- pristine RuAl (110) facet, N atom (bonded to 3 F, and to Ru of the surface) of intact adsorbed NF3, coverage 1.00 per nm²: r2SCAN+rVV10 (remark: at best metastable, as a reacted form is lower) min. N-F bond distance 1.42 Å, largest bonded N–F distance 1.45 Å, N–Ru bond length to the surface 2.01 Å, vertical distance above the highest heavy atom of the adsorbate-free surface 2.2 Å
- clean NiSi(010) (Pnma setting, b the shortest axis), N atom (bonded to 3 F, and to Ni of the surface) of intact adsorbed NF3, coverage 0.89 per nm²: r2SCAN+rVV10 (remark: the thin slab distorts; the surface is metastable, as it has a lower form; at best metastable, as a reacted form is lower) min. N-F bond distance 1.38 Å, largest bonded N–F distance 1.39 Å, N–Ni bond length to the surface 2.04 Å, vertical distance above the highest heavy atom of the adsorbate-free surface 2.2 Å